Relaxed structures from a DFT study of Si3H8 adsorbed on Si-terminated tetragonal MoSi2(112) precovered with 3.6 (Cp) per nm²

They can include metastable forms and reference structures, such as a clean host or a free molecule. Learned potentials proposed many of the starting structures, and made any amorphous part.

A slab (C30H38Mo32Si83), relaxed in rev-vdW-DF2 with the first 64 atoms held:
183
Lattice="12.8556 0 0 -0.0108 12.8556 0 0 0 30" pbc="T T F"
Si 0.033 0.033 6
Si 6.461 0.033 6
Si 3.244 3.247 6
Si 9.672 3.247 6
Si 0.028 6.461 6
Si 6.456 6.461 6
Si 3.239 9.675 6
Si 9.667 9.675 6
Si 4.03 0.817 6.673
Si 10.458 0.817 6.673
Si 0.814 4.031 6.673
Si 7.242 4.031 6.673
Si 4.025 7.245 6.673
Si 10.453 7.245 6.673
Si 0.808 10.459 6.673
Si 7.236 10.459 6.673
Mo 1.63 1.631 7.321
Mo 8.058 1.631 7.321
Mo 4.841 4.845 7.321
Mo 11.269 4.845 7.321
Mo 1.624 8.059 7.321
Mo 8.052 8.059 7.321
Mo 4.836 11.273 7.321
Mo 11.263 11.273 7.321
Si 5.657 2.445 7.968
Si 12.085 2.445 7.968
Si 2.44 5.659 7.968
Si 8.868 5.659 7.968
Si 5.652 8.873 7.968
Si 12.079 8.873 7.968
Si 2.435 12.087 7.968
Si 8.863 12.087 7.968
Si 0.015 0.015 8.641
Si 6.443 0.015 8.641
Si 3.226 3.229 8.641
Si 9.654 3.229 8.641
Si 0.01 6.443 8.641
Si 6.438 6.443 8.641
Si 3.221 9.657 8.641
Si 9.649 9.657 8.641
Mo 4.042 0.829 9.289
Mo 10.47 0.829 9.289
Mo 0.826 4.043 9.289
Mo 7.253 4.043 9.289
Mo 4.037 7.257 9.289
Mo 10.465 7.257 9.289
Mo 0.82 10.471 9.289
Mo 7.248 10.471 9.289
Si 1.642 1.643 9.937
Si 8.069 1.643 9.937
Si 4.853 4.857 9.937
Si 11.281 4.857 9.937
Si 1.636 8.071 9.937
Si 8.064 8.071 9.937
Si 4.847 11.285 9.937
Si 11.275 11.285 9.937
Si 5.639 2.427 10.609
Si 12.066 2.427 10.609
Si 2.422 5.641 10.609
Si 8.85 5.641 10.609
Si 5.633 8.855 10.609
Si 12.061 8.855 10.609
Si 2.417 12.069 10.609
Si 8.845 12.069 10.609
Mo 0.014 0.023 11.24
Mo 3.227 3.227 11.247
Mo 0.01 6.451 11.241
Mo 3.22 9.656 11.241
Mo 6.44 0.015 11.264
Mo 9.662 3.228 11.269
Mo 6.436 6.442 11.261
Mo 9.655 9.654 11.266
Si 0.803 4.027 11.839
Si 0.8 10.45 11.835
Si 4.029 0.813 11.862
Si 10.453 0.817 11.864
Si 7.235 4.031 11.873
Si 4.026 7.235 11.86
Si 10.451 7.24 11.863
Si 7.23 10.459 11.869
Si 1.65 1.623 12.735
Si 1.64 8.048 12.735
Si 11.258 11.284 12.749
Si 8.055 1.632 12.762
Si 4.847 4.85 12.772
Si 11.267 4.861 12.763
Si 8.046 8.058 12.756
Si 4.842 11.273 12.759
Mo 5.632 2.418 13.138
Mo 2.403 5.619 13.135
Mo 8.842 5.64 13.143
Mo 5.623 8.847 13.128
Mo 2.395 12.044 13.134
Mo 8.834 12.065 13.142
Mo 12.055 2.409 13.171
Mo 12.046 8.837 13.171
Si 0.03 0.037 13.829
Si 3.284 3.227 13.838
Si 0.025 6.465 13.849
Si 3.262 9.664 13.821
Si 6.462 0.037 13.866
Si 9.669 3.245 13.87
Si 6.45 6.472 13.865
Si 9.651 9.673 13.861
Si 0.835 3.96 14.287
Si 0.778 10.429 14.286
Si 4 0.743 14.456
Si 10.466 0.711 14.48
Si 7.233 3.984 14.474
Si 10.421 7.189 14.475
Si 3.929 7.265 14.453
Si 7.206 10.412 14.466
H 2.38 7.192 16.245
H 2.554 1.25 16.285
C 10.685 0.603 16.434
C 3.546 0.767 16.369
C 7.11 4.005 16.425
H 11.308 4.922 16.371
C 10.697 7.113 16.443
C 3.478 7.236 16.357
C 6.996 10.391 16.399
H 10.854 11.197 16.358
H 6.017 4.099 16.542
H 5.895 10.46 16.463
C 11.597 5.951 16.584
H 7.22 8.143 16.621
H 2.858 11.458 16.551
C 11.322 12.139 16.63
H 7.352 1.76 16.684
H 3.903 5.019 16.67
H 9.649 0.696 16.789
H 9.671 7.017 16.817
C 11.501 8.261 16.891
C 7.553 9.127 16.943
H 11.128 9.28 16.949
C 3.505 12.247 16.931
C 11.67 1.574 16.951
H 11.512 2.651 16.981
C 7.698 2.752 16.965
C 4.083 6.042 17.002
H 7.657 6.139 16.959
C 12.828 6.403 16.995
H 3.697 9.415 16.972
H 7.518 12.516 17.007
H 4.784 2.531 17.088
C 7.866 5.082 17.101
H 0.858 5.786 17.144
C 7.706 11.453 17.146
C 4.529 1.482 17.21
C 12.765 7.832 17.193
C 3.962 8.376 17.164
C 12.571 12.334 17.155
C 12.789 0.899 17.351
H 0.443 11.557 17.392
H 0.741 8.457 17.522
H 0.842 1.342 17.758
C 8.698 3.078 17.834
H 1.937 3.698 17.792
C 8.801 4.523 17.92
C 8.487 9.431 17.889
C 4.412 12.168 17.944
C 4.866 6.459 18.038
C 8.581 10.875 18.016
C 5.061 0.606 18.109
C 4.785 7.904 18.143
H 9.327 2.38 18.386
H 9.52 5.058 18.541
H 9.075 8.719 18.468
H 4.64 11.283 18.539
H 5.471 5.823 18.683
H 9.259 11.398 18.691
H 5.85 0.822 18.83
H 5.322 8.504 18.878
Si 1.592 3.914 19.236
H 5.65 3.509 19.302
H 0.13 3.646 19.396
H 1.858 5.345 19.57
H 2.756 1.089 20.128
Si 2.879 2.503 20.596
Si 5.115 3.216 20.664
H 5.992 2.183 21.297
H 5.198 4.469 21.475
H 2.33 2.577 21.989

A slab (C30H38Mo32Si83), relaxed in rev-vdW-DF2 with the first 64 atoms held:
183
Lattice="12.8556 0 0 -0.0108 12.8556 0 0 0 30" pbc="T T F"
Si 0.033 0.033 6
Si 6.461 0.033 6
Si 3.244 3.247 6
Si 9.672 3.247 6
Si 0.028 6.461 6
Si 6.456 6.461 6
Si 3.239 9.675 6
Si 9.667 9.675 6
Si 4.03 0.817 6.673
Si 10.458 0.817 6.673
Si 0.814 4.031 6.673
Si 7.242 4.031 6.673
Si 4.025 7.245 6.673
Si 10.453 7.245 6.673
Si 0.808 10.459 6.673
Si 7.236 10.459 6.673
Mo 1.63 1.631 7.321
Mo 8.058 1.631 7.321
Mo 4.841 4.845 7.321
Mo 11.269 4.845 7.321
Mo 1.624 8.059 7.321
Mo 8.052 8.059 7.321
Mo 4.836 11.273 7.321
Mo 11.263 11.273 7.321
Si 5.657 2.445 7.968
Si 12.085 2.445 7.968
Si 2.44 5.659 7.968
Si 8.868 5.659 7.968
Si 5.652 8.873 7.968
Si 12.079 8.873 7.968
Si 2.435 12.087 7.968
Si 8.863 12.087 7.968
Si 0.015 0.015 8.641
Si 6.443 0.015 8.641
Si 3.226 3.229 8.641
Si 9.654 3.229 8.641
Si 0.01 6.443 8.641
Si 6.438 6.443 8.641
Si 3.221 9.657 8.641
Si 9.649 9.657 8.641
Mo 4.042 0.829 9.289
Mo 10.47 0.829 9.289
Mo 0.826 4.043 9.289
Mo 7.253 4.043 9.289
Mo 4.037 7.257 9.289
Mo 10.465 7.257 9.289
Mo 0.82 10.471 9.289
Mo 7.248 10.471 9.289
Si 1.642 1.643 9.937
Si 8.069 1.643 9.937
Si 4.853 4.857 9.937
Si 11.281 4.857 9.937
Si 1.636 8.071 9.937
Si 8.064 8.071 9.937
Si 4.847 11.285 9.937
Si 11.275 11.285 9.937
Si 5.639 2.427 10.609
Si 12.066 2.427 10.609
Si 2.422 5.641 10.609
Si 8.85 5.641 10.609
Si 5.633 8.855 10.609
Si 12.061 8.855 10.609
Si 2.417 12.069 10.609
Si 8.845 12.069 10.609
Mo 0.014 0.023 11.24
Mo 3.227 3.227 11.247
Mo 0.01 6.451 11.241
Mo 3.22 9.656 11.241
Mo 6.439 0.015 11.264
Mo 9.662 3.228 11.27
Mo 6.436 6.442 11.261
Mo 9.655 9.654 11.266
Si 0.803 4.027 11.839
Si 0.8 10.45 11.835
Si 4.029 0.813 11.862
Si 10.453 0.817 11.865
Si 7.235 4.031 11.873
Si 4.027 7.235 11.86
Si 10.451 7.24 11.864
Si 7.23 10.458 11.869
Si 1.65 1.624 12.735
Si 1.639 8.048 12.735
Si 11.257 11.284 12.748
Si 8.056 1.632 12.764
Si 4.847 4.851 12.772
Si 11.267 4.862 12.763
Si 8.046 8.058 12.758
Si 4.843 11.273 12.759
Mo 5.632 2.418 13.138
Mo 2.403 5.619 13.136
Mo 8.842 5.64 13.144
Mo 5.623 8.847 13.128
Mo 2.395 12.044 13.134
Mo 8.834 12.065 13.142
Mo 12.056 2.409 13.171
Mo 12.047 8.837 13.171
Si 0.029 0.039 13.828
Si 3.282 3.23 13.837
Si 0.023 6.466 13.849
Si 3.26 9.667 13.82
Si 6.46 0.039 13.865
Si 9.669 3.246 13.87
Si 6.449 6.473 13.866
Si 9.649 9.674 13.861
Si 0.828 3.966 14.287
Si 0.77 10.436 14.286
Si 10.465 0.712 14.481
Si 3.988 0.755 14.456
Si 7.229 3.989 14.473
Si 10.418 7.194 14.477
Si 3.919 7.274 14.453
Si 7.195 10.424 14.466
H 2.534 1.255 16.28
H 2.378 7.197 16.253
H 10.822 11.183 16.345
C 10.683 0.59 16.433
C 3.529 0.779 16.367
C 7.111 4.006 16.425
H 11.304 4.923 16.371
C 10.699 7.116 16.444
C 3.476 7.246 16.359
C 6.987 10.393 16.4
H 6.018 4.101 16.545
H 5.885 10.429 16.465
C 11.596 5.951 16.584
H 7.278 8.151 16.615
H 2.855 11.466 16.553
C 11.301 12.117 16.627
H 7.35 1.76 16.678
H 3.915 5.033 16.671
H 9.647 0.693 16.787
H 9.675 7.024 16.823
C 11.509 8.262 16.891
C 7.582 9.144 16.941
H 11.14 9.282 16.95
C 3.494 12.261 16.933
C 11.676 1.547 16.964
H 11.533 2.625 16.998
C 7.699 2.751 16.96
C 4.094 6.057 17
H 7.662 6.138 16.962
C 12.829 6.399 16.994
H 3.689 9.428 16.97
H 7.445 12.53 17.017
H 4.751 2.554 17.089
C 7.871 5.08 17.101
H 0.857 5.779 17.142
C 4.503 1.503 17.212
C 12.771 7.828 17.193
C 3.962 8.391 17.16
C 7.665 11.474 17.151
C 12.547 12.293 17.165
C 12.782 0.854 17.372
H 0.406 11.505 17.405
H 0.748 8.45 17.522
H 0.836 1.283 17.79
C 8.703 3.073 17.825
H 1.956 3.675 17.8
C 8.808 4.518 17.915
C 8.506 9.473 17.889
C 4.888 6.48 18.026
C 8.556 10.919 18.02
C 4.396 12.19 17.953
C 5.034 0.634 18.118
C 4.8 7.925 18.129
H 9.333 2.373 18.373
H 9.53 5.05 18.534
H 9.114 8.777 18.466
H 4.627 11.309 18.551
H 5.504 5.849 18.664
H 9.217 11.459 18.699
H 5.817 0.857 18.844
H 5.343 8.529 18.856
Si 1.619 3.918 19.241
H 5.702 3.522 19.252
H 0.166 3.614 19.422
H 1.848 5.364 19.537
H 2.833 1.148 20.239
Si 2.951 2.584 20.637
Si 5.183 3.311 20.636
H 6.069 2.32 21.319
H 5.271 4.612 21.368
H 2.425 2.72 22.034

A slab (C30H38Mo32Si83), relaxed in rev-vdW-DF2 with the first 64 atoms held:
183
Lattice="12.8556 0 0 -0.0108 12.8556 0 0 0 30" pbc="T T F"
Si 0.033 0.033 6
Si 6.461 0.033 6
Si 3.244 3.247 6
Si 9.672 3.247 6
Si 0.028 6.461 6
Si 6.456 6.461 6
Si 3.239 9.675 6
Si 9.667 9.675 6
Si 4.03 0.817 6.673
Si 10.458 0.817 6.673
Si 0.814 4.031 6.673
Si 7.242 4.031 6.673
Si 4.025 7.245 6.673
Si 10.453 7.245 6.673
Si 0.808 10.459 6.673
Si 7.236 10.459 6.673
Mo 1.63 1.631 7.321
Mo 8.058 1.631 7.321
Mo 4.841 4.845 7.321
Mo 11.269 4.845 7.321
Mo 1.624 8.059 7.321
Mo 8.052 8.059 7.321
Mo 4.836 11.273 7.321
Mo 11.263 11.273 7.321
Si 5.657 2.445 7.968
Si 12.085 2.445 7.968
Si 2.44 5.659 7.968
Si 8.868 5.659 7.968
Si 5.652 8.873 7.968
Si 12.079 8.873 7.968
Si 2.435 12.087 7.968
Si 8.863 12.087 7.968
Si 0.015 0.015 8.641
Si 6.443 0.015 8.641
Si 3.226 3.229 8.641
Si 9.654 3.229 8.641
Si 0.01 6.443 8.641
Si 6.438 6.443 8.641
Si 3.221 9.657 8.641
Si 9.649 9.657 8.641
Mo 4.042 0.829 9.289
Mo 10.47 0.829 9.289
Mo 0.826 4.043 9.289
Mo 7.253 4.043 9.289
Mo 4.037 7.257 9.289
Mo 10.465 7.257 9.289
Mo 0.82 10.471 9.289
Mo 7.248 10.471 9.289
Si 1.642 1.643 9.937
Si 8.069 1.643 9.937
Si 4.853 4.857 9.937
Si 11.281 4.857 9.937
Si 1.636 8.071 9.937
Si 8.064 8.071 9.937
Si 4.847 11.285 9.937
Si 11.275 11.285 9.937
Si 5.639 2.427 10.609
Si 12.066 2.427 10.609
Si 2.422 5.641 10.609
Si 8.85 5.641 10.609
Si 5.633 8.855 10.609
Si 12.061 8.855 10.609
Si 2.417 12.069 10.609
Si 8.845 12.069 10.609
Mo 0.015 0.023 11.242
Mo 3.226 3.227 11.245
Mo 0.009 6.451 11.242
Mo 3.221 9.654 11.248
Mo 6.441 0.014 11.261
Mo 9.661 3.227 11.267
Mo 6.435 6.442 11.262
Mo 9.656 9.655 11.269
Si 0.803 4.025 11.835
Si 0.797 10.454 11.838
Si 4.029 0.81 11.86
Si 10.457 0.812 11.864
Si 7.234 4.033 11.869
Si 4.024 7.239 11.862
Si 10.451 7.241 11.864
Si 7.229 10.46 11.872
Si 1.646 1.618 12.735
Si 8.052 1.63 12.746
Si 1.642 8.047 12.735
Si 4.846 4.845 12.766
Si 11.265 4.859 12.756
Si 8.048 8.058 12.75
Si 4.84 11.274 12.769
Si 11.262 11.289 12.763
Mo 5.633 2.418 13.132
Mo 2.401 5.616 13.133
Mo 8.839 5.639 13.142
Mo 5.627 8.845 13.136
Mo 2.397 12.045 13.134
Mo 8.834 12.069 13.144
Mo 12.052 2.408 13.171
Mo 12.048 8.836 13.172
Si 3.276 3.221 13.829
Si 0.024 6.465 13.843
Si 3.274 9.648 13.837
Si 0.029 0.039 13.852
Si 6.463 0.038 13.862
Si 9.66 3.248 13.86
Si 6.458 6.464 13.863
Si 9.659 9.675 13.864
Si 0.814 3.978 14.28
Si 0.824 10.395 14.284
Si 3.993 0.774 14.454
Si 10.419 0.77 14.474
Si 7.23 3.972 14.465
Si 3.995 7.178 14.46
Si 10.428 7.176 14.475
Si 7.229 10.399 14.47
H 2.447 0.924 16.24
H 2.486 7.487 16.276
C 3.533 0.746 16.357
C 10.7 0.714 16.443
C 7.047 4 16.401
H 11.159 4.892 16.405
C 3.534 7.147 16.372
C 10.679 7.112 16.437
C 7.066 10.445 16.412
H 11.32 11.386 16.394
H 5.949 4.1 16.474
H 3.172 4.9 16.509
H 5.973 10.568 16.499
C 11.505 5.899 16.625
H 3.505 11.33 16.56
C 11.601 12.419 16.593
H 7.231 1.758 16.708
H 7.232 8.202 16.728
H 9.676 0.616 16.824
H 9.645 7.082 16.804
C 11.498 1.876 16.866
H 11.114 2.891 16.91
C 3.686 5.77 16.916
H 7.609 6.135 16.924
C 11.542 8.218 16.887
H 11.235 9.261 16.908
H 7.663 12.575 16.912
C 12.843 0.031 16.986
C 7.588 2.747 16.984
C 7.605 9.189 16.992
C 3.864 12.282 16.952
H 4.16 2.806 17.09
C 7.786 5.076 17.097
C 12.744 6.278 17.076
C 7.836 11.515 17.084
H 0.868 12.28 17.137
C 12.768 1.463 17.163
C 4.214 1.728 17.23
C 12.764 7.714 17.237
H 4.49 9.059 17.151
H 0.729 5.613 17.28
C 4.381 7.98 17.253
H 0.74 2.101 17.476
H 0.764 8.296 17.579
C 8.545 3.069 17.901
C 8.591 9.504 17.88
C 8.736 10.948 17.936
C 8.669 4.515 17.971
C 4.563 5.806 17.958
C 4.683 12.486 18.022
C 4.902 1.057 18.196
C 4.999 7.175 18.164
H 1.655 10.333 18.151
H 9.129 2.368 18.496
H 9.184 8.8 18.462
H 4.895 4.955 18.553
H 9.367 5.049 18.616
H 9.457 11.477 18.56
H 5.129 11.713 18.649
H 5.716 7.495 18.92
H 5.527 1.506 18.968
H 1.993 6.798 19.401
Si 1.556 10.702 19.598
H 1.762 12.174 19.73
H 0.172 10.363 20.055
H 4.488 9.643 20.222
Si 2.479 7.187 20.756
Si 3.123 9.443 20.802
H 3.596 6.277 21.15
H 1.354 7.008 21.725
H 3.157 9.917 22.223

A slab (C30H38Mo32Si83), relaxed in rev-vdW-DF2 with the first 64 atoms held:
183
Lattice="12.8556 0 0 -0.0108 12.8556 0 0 0 30" pbc="T T F"
Si 0.033 0.033 6
Si 6.461 0.033 6
Si 3.244 3.247 6
Si 9.672 3.247 6
Si 0.028 6.461 6
Si 6.456 6.461 6
Si 3.239 9.675 6
Si 9.667 9.675 6
Si 4.03 0.817 6.673
Si 10.458 0.817 6.673
Si 0.814 4.031 6.673
Si 7.242 4.031 6.673
Si 4.025 7.245 6.673
Si 10.453 7.245 6.673
Si 0.808 10.459 6.673
Si 7.236 10.459 6.673
Mo 1.63 1.631 7.321
Mo 8.058 1.631 7.321
Mo 4.841 4.845 7.321
Mo 11.269 4.845 7.321
Mo 1.624 8.059 7.321
Mo 8.052 8.059 7.321
Mo 4.836 11.273 7.321
Mo 11.263 11.273 7.321
Si 5.657 2.445 7.968
Si 12.085 2.445 7.968
Si 2.44 5.659 7.968
Si 8.868 5.659 7.968
Si 5.652 8.873 7.968
Si 12.079 8.873 7.968
Si 2.435 12.087 7.968
Si 8.863 12.087 7.968
Si 0.015 0.015 8.641
Si 6.443 0.015 8.641
Si 3.226 3.229 8.641
Si 9.654 3.229 8.641
Si 0.01 6.443 8.641
Si 6.438 6.443 8.641
Si 3.221 9.657 8.641
Si 9.649 9.657 8.641
Mo 4.042 0.829 9.289
Mo 10.47 0.829 9.289
Mo 0.826 4.043 9.289
Mo 7.253 4.043 9.289
Mo 4.037 7.257 9.289
Mo 10.465 7.257 9.289
Mo 0.82 10.471 9.289
Mo 7.248 10.471 9.289
Si 1.642 1.643 9.937
Si 8.069 1.643 9.937
Si 4.853 4.857 9.937
Si 11.281 4.857 9.937
Si 1.636 8.071 9.937
Si 8.064 8.071 9.937
Si 4.847 11.285 9.937
Si 11.275 11.285 9.937
Si 5.639 2.427 10.609
Si 12.066 2.427 10.609
Si 2.422 5.641 10.609
Si 8.85 5.641 10.609
Si 5.633 8.855 10.609
Si 12.061 8.855 10.609
Si 2.417 12.069 10.609
Si 8.845 12.069 10.609
Mo 0.014 0.024 11.242
Mo 3.227 3.227 11.248
Mo 0.01 6.45 11.24
Mo 3.22 9.655 11.241
Mo 6.441 0.014 11.263
Mo 9.662 3.227 11.267
Mo 6.436 6.442 11.26
Mo 9.656 9.654 11.268
Si 0.803 4.026 11.838
Si 0.799 10.452 11.835
Si 4.028 0.815 11.862
Si 10.455 0.814 11.863
Si 7.233 4.034 11.873
Si 4.029 7.233 11.859
Si 10.451 7.24 11.864
Si 7.229 10.458 11.869
Si 1.649 1.622 12.738
Si 8.053 1.631 12.747
Si 1.64 8.048 12.729
Si 4.848 4.851 12.781
Si 11.268 4.859 12.761
Si 8.048 8.057 12.758
Si 4.844 11.274 12.756
Si 11.258 11.286 12.754
Mo 5.634 2.416 13.137
Mo 2.403 5.62 13.135
Mo 8.844 5.64 13.142
Mo 5.623 8.846 13.13
Mo 2.395 12.043 13.133
Mo 8.832 12.065 13.144
Mo 12.053 2.408 13.173
Mo 12.049 8.836 13.171
Si 0.025 0.042 13.844
Si 3.285 3.223 13.841
Si 0.026 6.462 13.842
Si 3.261 9.671 13.819
Si 6.468 0.035 13.865
Si 9.664 3.246 13.861
Si 6.451 6.474 13.866
Si 9.656 9.672 13.865
Si 0.836 3.965 14.286
Si 0.779 10.428 14.28
Si 4.026 0.722 14.455
Si 10.425 0.746 14.472
Si 7.239 3.976 14.472
Si 10.441 7.172 14.479
Si 3.896 7.295 14.452
Si 7.212 10.399 14.467
H 2.575 1.201 16.277
H 2.364 7.098 16.267
C 3.574 0.734 16.364
C 10.677 0.689 16.439
C 7.116 4.003 16.419
H 11.259 4.905 16.406
C 10.714 7.112 16.439
C 3.455 7.233 16.363
C 7.015 10.401 16.403
H 6.025 4.129 16.531
H 5.915 10.48 16.48
H 11.171 11.33 16.457
H 2.926 11.412 16.516
H 4.075 5.063 16.64
C 11.574 5.923 16.628
C 11.51 12.349 16.637
H 7.27 1.756 16.727
H 7.227 8.154 16.654
H 9.644 0.652 16.807
C 11.532 1.817 16.84
H 11.211 2.855 16.842
H 9.685 7.051 16.817
H 7.735 6.126 16.919
C 11.543 8.24 16.9
H 11.204 9.272 16.925
C 3.539 12.212 16.925
C 7.646 2.74 16.996
C 4.182 6.094 16.977
C 7.576 9.141 16.951
H 3.506 9.418 16.991
H 7.565 12.529 16.967
C 12.757 12.755 17.045
H 4.774 2.511 17.114
C 7.894 5.065 17.095
C 12.797 6.335 17.093
C 7.753 11.468 17.115
C 12.773 1.34 17.162
C 4.523 1.461 17.235
C 3.869 8.406 17.16
H 0.793 5.687 17.304
C 12.775 7.772 17.265
H 0.753 12.108 17.252
H 0.779 1.944 17.446
H 0.756 8.372 17.623
C 8.625 3.046 17.893
C 8.542 9.451 17.863
H 2.392 3.619 17.967
C 8.781 4.489 17.954
C 4.972 6.573 17.982
C 8.654 10.896 17.963
C 4.405 12.149 17.974
C 4.768 8.004 18.103
C 5.027 0.597 18.162
H 9.141 8.743 18.436
H 9.208 2.337 18.481
H 9.502 5.011 18.584
H 5.666 5.993 18.589
H 4.623 11.268 18.578
H 9.356 11.422 18.61
H 5.281 8.642 18.822
H 5.78 0.83 18.915
H 5.683 3.657 19.207
Si 2.451 3.849 19.448
H 1.946 5.236 19.699
H 1.443 0.906 20.099
H 12.487 2.52 20.278
Si 4.643 3.638 20.279
Si 1.083 2.287 20.543
H 4.775 2.355 21.034
H 4.918 4.764 21.224
H 1.323 2.387 22.015

A slab (C30H38Mo32Si83), relaxed in rev-vdW-DF2 with the first 64 atoms held:
183
Lattice="12.8556 0 0 -0.0108 12.8556 0 0 0 30" pbc="T T F"
Si 0.033 0.033 6
Si 6.461 0.033 6
Si 3.244 3.247 6
Si 9.672 3.247 6
Si 0.028 6.461 6
Si 6.456 6.461 6
Si 3.239 9.675 6
Si 9.667 9.675 6
Si 4.03 0.817 6.672
Si 10.458 0.817 6.672
Si 0.814 4.031 6.672
Si 7.242 4.031 6.672
Si 4.025 7.245 6.672
Si 10.453 7.245 6.672
Si 0.808 10.459 6.672
Si 7.236 10.459 6.672
Mo 1.63 1.631 7.32
Mo 8.058 1.631 7.32
Mo 4.841 4.845 7.32
Mo 11.269 4.845 7.32
Mo 1.624 8.059 7.32
Mo 8.052 8.059 7.32
Mo 4.836 11.273 7.32
Mo 11.263 11.273 7.32
Si 5.657 2.445 7.968
Si 12.085 2.445 7.968
Si 2.44 5.659 7.968
Si 8.868 5.659 7.968
Si 5.652 8.873 7.968
Si 12.079 8.873 7.968
Si 2.435 12.087 7.968
Si 8.863 12.087 7.968
Si 0.015 0.015 8.641
Si 6.443 0.015 8.641
Si 3.226 3.229 8.641
Si 9.654 3.229 8.641
Si 0.01 6.443 8.641
Si 6.438 6.443 8.641
Si 3.221 9.657 8.641
Si 9.649 9.657 8.641
Mo 4.042 0.829 9.289
Mo 10.47 0.829 9.289
Mo 0.826 4.043 9.289
Mo 7.253 4.043 9.289
Mo 4.037 7.257 9.289
Mo 10.465 7.257 9.289
Mo 0.82 10.471 9.289
Mo 7.248 10.471 9.289
Si 1.642 1.643 9.937
Si 8.069 1.643 9.937
Si 4.853 4.857 9.937
Si 11.281 4.857 9.937
Si 1.636 8.071 9.937
Si 8.064 8.071 9.937
Si 4.848 11.285 9.937
Si 11.275 11.285 9.937
Si 5.639 2.427 10.609
Si 12.066 2.427 10.609
Si 2.422 5.641 10.609
Si 8.85 5.641 10.609
Si 5.633 8.855 10.609
Si 12.061 8.855 10.609
Si 2.417 12.068 10.609
Si 8.844 12.068 10.609
Mo 0.014 0.024 11.241
Mo 3.227 3.227 11.248
Mo 0.01 6.451 11.241
Mo 3.22 9.656 11.241
Mo 6.44 0.015 11.263
Mo 9.662 3.228 11.269
Mo 6.436 6.442 11.261
Mo 9.655 9.655 11.267
Si 0.803 4.027 11.839
Si 0.799 10.451 11.835
Si 4.028 0.814 11.862
Si 10.454 0.816 11.864
Si 7.234 4.033 11.873
Si 4.027 7.235 11.859
Si 10.451 7.24 11.863
Si 7.23 10.459 11.869
Si 1.649 1.623 12.736
Si 1.639 8.048 12.734
Si 8.054 1.632 12.757
Si 4.847 4.851 12.773
Si 11.267 4.862 12.763
Si 8.046 8.059 12.754
Si 4.842 11.274 12.759
Si 11.258 11.286 12.752
Mo 5.632 2.418 13.138
Mo 2.403 5.62 13.136
Mo 8.841 5.641 13.143
Mo 5.623 8.848 13.129
Mo 2.394 12.045 13.133
Mo 8.833 12.066 13.143
Mo 12.055 2.409 13.172
Mo 12.047 8.837 13.171
Si 0.026 0.04 13.834
Si 3.282 3.228 13.838
Si 0.022 6.467 13.85
Si 3.261 9.666 13.82
Si 6.461 0.039 13.865
Si 9.665 3.248 13.867
Si 6.449 6.474 13.865
Si 9.65 9.676 13.862
Si 0.829 3.968 14.287
Si 0.777 10.431 14.282
Si 3.995 0.749 14.457
Si 10.443 0.738 14.478
Si 7.227 3.989 14.473
Si 10.415 7.197 14.475
Si 3.924 7.271 14.453
Si 7.201 10.417 14.466
H 2.379 7.204 16.25
H 2.533 1.224 16.279
C 10.676 0.648 16.435
C 3.536 0.764 16.368
C 7.098 4.016 16.423
H 11.306 4.94 16.384
C 10.694 7.13 16.442
C 3.478 7.244 16.358
C 7.001 10.408 16.401
H 10.98 11.255 16.38
H 6.005 4.125 16.534
H 5.9 10.47 16.471
H 2.9 11.439 16.535
C 11.595 5.97 16.592
H 7.241 8.163 16.646
C 11.394 12.228 16.632
H 7.301 1.77 16.703
H 3.898 5.027 16.666
H 9.639 0.684 16.794
H 9.669 7.038 16.82
C 11.607 1.682 16.927
H 7.674 6.146 16.942
C 11.499 8.282 16.881
H 11.125 9.301 16.93
C 3.521 12.242 16.926
H 11.383 2.746 16.952
C 7.663 2.759 16.977
C 4.083 6.048 16.999
C 12.826 6.425 17.001
C 7.572 9.153 16.953
H 3.707 9.422 16.975
H 7.514 12.541 16.982
H 4.727 2.554 17.104
C 7.865 5.087 17.097
C 7.712 11.482 17.129
C 12.638 12.505 17.132
C 4.494 1.499 17.221
H 0.855 5.808 17.155
C 12.762 7.856 17.188
C 3.97 8.383 17.163
C 12.773 1.08 17.313
H 0.562 11.778 17.361
H 0.737 8.484 17.512
H 0.804 1.586 17.694
C 8.658 3.076 17.853
H 1.945 3.792 17.881
C 8.784 4.52 17.928
C 8.515 9.473 17.884
C 4.875 6.463 18.03
C 8.603 10.919 17.994
C 4.417 12.181 17.951
C 5.035 0.633 18.126
C 4.798 7.908 18.137
H 9.268 2.373 18.419
H 9.113 8.771 18.465
H 4.66 11.301 18.546
H 9.506 5.049 18.55
H 5.484 5.825 18.669
H 9.285 11.452 18.655
H 5.81 0.865 18.856
H 5.341 8.505 18.868
H 5.673 3.528 19.296
Si 1.613 4.018 19.326
H 0.153 3.746 19.502
H 1.878 5.452 19.646
H 2.767 1.194 20.225
Si 2.916 2.612 20.676
Si 5.164 3.289 20.678
H 6.035 2.26 21.325
H 5.287 4.566 21.446
H 2.403 2.707 22.08
